DFT results

Task: estimate the transition-state theory on r²SCAN+rVV10 result for the reaction C4H12NOSi* + H2 → C4H13NOSi + H* at a full inhibitor layer of bis(dimethylamino)dimethylsilane (bound by SiMe2(NMe2)2 + H* → SiC4H12N* + C2H7N; 3.1 per nm²) on amorphous Ta₂O₅ surface with an OH density of 4.7 nm⁻² (cell footprint 1.27 nm², gas pressure set to 10 Pa) (remark: this method missed its lab check on layers' densities and losses; one patch of a glass that a learned potential made; the slab has a lower form; with estimated vibrations).
Answer: Ea for desorption of the gaseous product (Arrhenius, 250 °C) 0.79 eV, log10(A_des / s⁻¹) for the gaseous product at 250 °C 19.5 and log10 of the rate coefficient for desorption of the gaseous product in s⁻¹ at 250 °C 11.9

Task: estimate the transition-state theory on HSE06-D3(BJ)//r²SCAN+rVV10 result for the reaction C5H13O3Si* + H* → C5H14O3Si at a full inhibitor layer of trimethoxy(propyl)silane (bound by Si(nPr)(OMe)3 + H* → SiC5H13O2* + CH4O; 2.5 per nm²) on amorphous HfO₂ surface with an OH density of 6.7 nm⁻² (surface cell area 1.19 nm²) (remark: r2SCAN+rVV10 missed its lab check on layers' densities and losses; one patch of a glass that a learned potential made).
Answer: Ea for desorption of the gaseous product (Arrhenius, 250 °C) 1.04 eV and log10 of the rate coefficient for desorption of the gaseous product in s⁻¹ at 250 °C 9.9

Q: What does transition-state theory on HSE06-D3(BJ)//r²SCAN+rVV10 give for the reaction [CHO2]* + Mo(CO)6 → [CHO2]Mo(CO)5* + CO at a full inhibitor layer of HCOOH (bound by HCOOH + OH* → CHO2* + H2O; 4.1 per nm²) on amorphous SiO2 with 4.1 OH per nm² (1.45 nm² cell, gas at 10 Pa) (remark: not checked against measurements; one patch of a glass that a learned potential made; the slab has a lower form; with estimated vibrations)?
A: The Ea for desorption of the gaseous product (Arrhenius, 250 °C) is 0.12 eV and the log10 of the rate coefficient for desorption of the gaseous product in s⁻¹ at 250 °C is 12.4.

Q: What does transition-state theory on rev-vdW-DF2//r²SCAN+rVV10 give for the reaction N-H* + MoCl5 → N-MoCl4* + HCl on AlN(0001) slab in which three of every four top aluminum atoms carry NH₂ and the fourth carries NH₃ (cell footprint 1.00 nm², gas pressure set to 10 Pa) (remark: not checked against measurements; other bonds change too; the polar slab has an unscreened field)?
A: The Ea for desorption of the gaseous product (Arrhenius, 250 °C) is 0.32 eV and the log10 of the rate coefficient for desorption of the gaseous product in s⁻¹ at 250 °C is 11.4.

Q: What does transition-state theory on ωB97M-V//r²SCAN+rVV10 give for the reaction Mo(MeCp)(CO)2(NO) → Mo(MeCp)(CO)(NO)* + CO (Mo(MeCp)(CO)2(NO) = dicarbonyl(methylcyclopentadienyl)(nitrosyl)molybdenum) at a full inhibitor layer of (dimethylamino)trimethylsilane (bound by SiMe3(NMe2) + H* → SiC3H9* + C2H7N; 2.7 per nm²), less one molecule per cell, on amorphous Al₂O₃ surface with an OH density of 7.2 nm⁻² (cell footprint 1.11 nm², gas pressure set to 10 Pa) (remark: not checked against measurements; one patch of a glass that a learned potential made; the slab has a lower form; with estimated vibrations)?
A: The Ea for desorption of the gaseous product (Arrhenius, 250 °C) is 0.31 eV and the log10 of the rate coefficient for desorption of the gaseous product in s⁻¹ at 250 °C is 10.9.

Task: estimate the transition-state theory on r²SCAN+rVV10 result for the reaction [C6H5N]H* + MoO2Cl2 → [C6H5N]MoO2Cl* + HCl at a full inhibitor layer of aniline (bound by aniline → C6H6N* + ½ H2; 2.0 per nm²) on Co(0001) (clean surface) (cell footprint 1.47 nm², gas pressure set to 10 Pa) (remark: not checked against measurements; the separated products may be too high; with estimated vibrations).
Answer: Ea for desorption of the gaseous product (Arrhenius, 400 °C) 0.32 eV, log10(A_des / s⁻¹) for the gaseous product at 400 °C 15.0 and log10 of the rate coefficient for desorption of the gaseous product in s⁻¹ at 400 °C 12.6

Task: estimate the transition-state theory on optB88-vdW//r²SCAN+rVV10 result for the reaction [C2H4S2]H* + HfCl4 → [C2H4S2]HfCl3* + HCl at a full inhibitor layer of 1,2-ethanedithiol (bound by ethanedithiol + NH2* → C2H5S2* + NH3; 3.4 per nm²), less one molecule per cell, on non-crystalline Si₃N₄ with 4.3 surface NH₂ and 4.3 surface NH per square nanometer (cell footprint 1.16 nm², gas pressure set to 10 Pa) (remark: not checked against measurements; its edge-sharing tetrahedra may be unusually reactive; one patch of a glass that a learned potential made; the reference layer relaxed to a lower form; the slab has a lower form; with estimated vibrations).
Answer: Ea for desorption of the gaseous product (Arrhenius, 250 °C) 0.51 eV and log10 of the rate coefficient for desorption of the gaseous product in s⁻¹ at 250 °C 10.9

Q: What does transition-state theory on ωB97M-V//r²SCAN+rVV10 give for the reaction O-H* + Hf(OtBu)4 → O-Hf(OtBu)3* + tBuOH (Hf(OtBu)4 = tetrakis(tert-butoxo)hafnium) on amorphous TiO₂ surface with an OH density of 4.1 nm⁻² (cell footprint 1.46 nm², gas pressure set to 10 Pa) (remark: not checked against measurements; an upper limit; one patch of a glass that a learned potential made; the path is probably at a poor site)?
A: The Ea for desorption of the gaseous product (Arrhenius, 250 °C) is 0.70 eV and the log10 of the rate coefficient for desorption of the gaseous product in s⁻¹ at 250 °C is 11.8.

Q: What does transition-state theory on rev-vdW-DF2//r²SCAN+rVV10 give for the reaction [C6H6N]* + MoCl5 → Cl* + [C6H6N]MoCl4 at a full inhibitor layer of aniline (bound by aniline → C6H6N* + ½ H2; 4.3 per nm²) on clean NiAl (110) facet (cell footprint 0.92 nm², gas pressure set to 10 Pa) (remark: not checked against measurements; other bonds change too; with estimated vibrations)?
A: The Ea for desorption of the gaseous product (Arrhenius, 400 °C) is 0.82 eV and the log10 of the rate coefficient for desorption of the gaseous product in s⁻¹ at 400 °C is 12.8.

Task: estimate the transition-state theory on optB88-vdW//r²SCAN+rVV10 result for the reaction O-H* + WF6 → O-WF5* + HF on Cu₂O(100) with 5.6 bridging OH/nm² (model of native copper oxide) (cell footprint 1.43 nm², gas pressure set to 10 Pa) (remark: not checked against measurements).
Answer: Ea for desorption of the gaseous product (Arrhenius, 250 °C) 0.49 eV and log10 of the rate coefficient for desorption of the gaseous product in s⁻¹ at 250 °C 10.9

Task: estimate the transition-state theory on rev-vdW-DF2//r²SCAN+rVV10 result for the reaction O-H* + HfCp2Cl2 → O-Hf(C5H5)2Cl* + HCl (HfCp2Cl2 = dichlorobis(cyclopentadienyl)hafnium) on TiN(111) covered by a complete O layer continuing the N sublattice, with H on one third of the O atoms (cell footprint 0.93 nm², gas pressure set to 10 Pa) (remark: not checked against measurements).
Answer: Ea for desorption of the gaseous product (Arrhenius, 250 °C) 0.34 eV and log10 of the rate coefficient for desorption of the gaseous product in s⁻¹ at 250 °C 11.7

Q: What does transition-state theory on r²SCAN+rVV10 give for the reaction OH* + aniline → NHPh* + H2O on GaN(0001) slab in which three of every four top gallium atoms carry OH and the fourth carries H₂O (cell footprint 1.05 nm², gas pressure set to 10 Pa) (remark: not checked against measurements; other bonds change too; the polar slab has an unscreened field; the slab has a lower form)?
A: The Ea for desorption of the gaseous product (Arrhenius, 250 °C) is 0.68 eV, the log10(A_des / s⁻¹) for the gaseous product at 250 °C is 16.6 and the log10 of the rate coefficient for desorption of the gaseous product in s⁻¹ at 250 °C is 10.0.